Computed values

HSE06 on r2SCAN geometries predicts that an O atom (bonded to 1 In and 2 Ga; 2.41 Å from the defect) at an O vacancy (charge +2; the missing O was bonded to 1 In, 2 Ga and 1 Zn; nearest metals In at 2.4 Å, Ga at 2.5 Å, Zn at 2.5 Å, Ga at 2.7 Å and Ga at 3.3 Å) in amorphous InGaZnO4 with a low mass density of 5.53 g cm⁻³ (remark: such values missed their lab check; a learned potential made the glass) has a NQCC C_Q for ¹⁷O of 6.69 MHz.